Crystal	Symmetry	Case	Functional	Computed bandgap [eV]
Ba<sub>3</sub>Lu<sub>2</sub>O<sub>6</sub>	I4/mmm	-	HSE06	3.9
Sn<sub>3</sub>Te<sub>2</sub>Se	R32	-	HSE06	0.0
Ag<sub>5</sub>AuIn<sub>2</sub>	I4/mmm	-	OFR2	0.0
SiSeH<sub>2</sub>	Cm	at the lattice parameters of SiSH<sub>2</sub>	HSE06	2.1